DFT results

substitutional boron on an tungsten site in a-WSi2, sample mean, one value per site
functional: r2SCAN meta-GGA
remark: not checked against measurements; a learned potential made the glass; some hops differ from the host atom's; only 1 site gave a value; sites were chosen for an easy hop of the host's atom
vacancy binding energy, E_b, with a neighbouring W vacancy (positive if attractive): 0.41 eV
vacancy-mechanism activation energy referenced to W self-diffusion, ΔE_m − E_b with E_b positive for attraction: -0.77 eV

Be on W's site in amorphous WSi2, mean over sites
functional: r2SCAN meta-GGA
remark: not checked against measurements; a learned potential made the glass; some hops differ from the host atom's; only 2 sites gave a value; sites were chosen for an easy hop of the host's atom
vacancy binding energy, E_b, with a neighbouring W vacancy (positive if attractive): 0.08 eV
vacancy-mechanism activation energy referenced to W self-diffusion, ΔE_m − E_b with E_b positive for attraction: -1.15 eV

substitutional platinum on an tungsten site in a-Ni55W45, sample mean, one value per site
functional: r2SCAN meta-GGA
remark: not checked against measurements; a learned potential made the glass; only 1 site gave a value; sites were chosen for an easy hop of the host's atom
vacancy binding energy, E_b, with a neighbouring W vacancy (positive if attractive): 0.21 eV
vacancy-mediated migration barrier into an adjacent W vacancy: 0.50 eV

substitutional hafnium on an tungsten site in a-W2C, sample mean, one value per site
functional: r2SCAN meta-GGA
remark: not checked against measurements; a learned potential made the glass; sites were chosen for an easy hop of the host's atom
vacancy binding energy, E_b, with a neighbouring W vacancy (positive if attractive): 0.18 eV
vacancy-mediated migration barrier into an adjacent W vacancy: 0.43 eV
vacancy-mechanism activation energy referenced to W self-diffusion, ΔE_m − E_b with E_b positive for attraction: -0.75 eV

substitutional niobium on an tungsten site in a-W36Si14N50, sample mean, one value per site
functional: PBEsol on r²SCAN geometries
remark: not checked against measurements; a learned potential made the glass; sites were chosen for an easy hop of the host's atom
vacancy binding energy, E_b, with a neighbouring W vacancy (positive if attractive): 0.13 eV
vacancy-mediated migration barrier into an adjacent W vacancy: 1.16 eV
vacancy-mechanism activation energy referenced to W self-diffusion, ΔE_m − E_b with E_b positive for attraction: -0.47 eV

substitutional yttrium on an tungsten site in a-W2N, sample mean, one value per site
functional: PBEsol on r²SCAN geometries
remark: not checked against measurements; a learned potential made the glass; only 2 sites gave a value; sites were chosen for an easy hop of the host's atom
vacancy binding energy, E_b, with a neighbouring W vacancy (positive if attractive): 0.75 eV

substitutional tantalum on an tungsten site in a-W64B20N16, sample mean, one value per site
functional: r2SCAN meta-GGA
remark: not checked against measurements; a learned potential made the glass; sites were chosen for an easy hop of the host's atom
vacancy binding energy, E_b, with a neighbouring W vacancy (positive if attractive): 0.36 eV
vacancy-mediated migration barrier into an adjacent W vacancy: 0.59 eV
vacancy-mechanism activation energy referenced to W self-diffusion, ΔE_m − E_b with E_b positive for attraction: -0.65 eV

substitutional vanadium on an tungsten site in a-W4N, sample mean, one value per site
functional: PBEsol on r²SCAN geometries
remark: not checked against measurements; a learned potential made the glass; some hops differ from the host atom's; sites were chosen for an easy hop of the host's atom
vacancy binding energy, E_b, with a neighbouring W vacancy (positive if attractive): -0.13 eV
vacancy-mechanism activation energy referenced to W self-diffusion, ΔE_m − E_b with E_b positive for attraction: 0.01 eV

substitutional indium on an tungsten site in a-W64B20N16, sample mean, one value per site
functional: r2SCAN meta-GGA
remark: not checked against measurements; a learned potential made the glass; only 1 site gave a value; sites were chosen for an easy hop of the host's atom
vacancy binding energy, E_b, with a neighbouring W vacancy (positive if attractive): 0.92 eV
vacancy-mediated migration barrier into an adjacent W vacancy: 0.23 eV
vacancy-mechanism activation energy referenced to W self-diffusion, ΔE_m − E_b with E_b positive for attraction: -1.70 eV